Calculations on an interface-adjacent H interstitial in the Al2O3/GaN(0001) heterostructure (3.7 Å into the amorphous Al2O3 from interface 1, the Ga face, (0001), of GaN against Al2O3, bonded to 1 O at charge +1, bonded to 1 Al at charge -1) with HISS (remark: one site in one model; one charge is only metastable; its depth differs with its charge; the same calculation in HSE06 missed its lab check) yield an energy of the +1/0 transition level relative to the valence-band edge of GaN of 5.12 eV. Calculations on interstitial H near Si3N4 on polar GaN faces (0.2 Å into the amorphous Si3N4 from interface 2, the N face, (000-1), of GaN against Si3N4, bonded to 1 N at charge +1, bonded to 1 N at charge -1) with r2SCAN meta-GGA (remark: one site in one model; the H stays a proton, with its electrons on the stack's own atoms; its depth differs with its charge; the same calculation in HSE06 missed its lab check) yield an energy of the +1/-1 transition level relative to the valence-band edge of GaN of 2.25 eV. Calculations on a vacant O site near the interface of SiO2 on both polar faces of GaN (5.8 Å into the amorphous SiO2 from interface 1, the Ga face, (0001), of GaN against SiO2, at a site bonded to 2 Si) with HISS (remark: one site in one model; not converged with the cell's size; the same calculation in HSE06 missed its lab check) yield an energy of the +2/0 transition level relative to the valence-band edge of GaN of 2.77 eV. With r2SCAN meta-GGA, we obtain for interstitial H near the interface of pseudomorphic Al0.25Ga0.75N on GaN(0001) (2.7 Å into the GaN from interface 1, the Ga face, (0001), of GaN against Al0.25Ga0.75N, bonded to 1 N at charge +1, bonded to 3 Ga at charge -1) (remark: one site in one model; one charge is only metastable; its depth differs with its charge; the same calculation in HSE06 missed its lab check) an energy of the +1/0 transition level relative to the valence-band edge of GaN of 3.04 eV.